Calculated properties

amorphous fluorinated silicon oxide (SiOF) with 7 at.% fluorine (simulation cell Si₃₆F₈O₆₈), reaction Si-F + NH3 → Si-NH2 + HF of one molecule with one Si-F bond, at one 1.58 Å bond picked as typical, with the attacked Si bonded to F at 1.58, O at 1.60, O at 1.62 and O at 1.62 Å, and the leaving F to 1 Si, with the molecule beside it, before it reacts | r2SCAN+rVV10 (remark: the glass is a bond-switching model) | interatomic distance from the attacked Si center to the leaving-group F: 1.58 angstrom | Si–N distance (attacked atom to the molecule's N): 4.41 angstrom | distance d(N–H) between the molecule's N and the H being transferred: 1.02 angstrom | distance between the leaving-group fluorine and the transferring hydrogen: 3.17 angstrom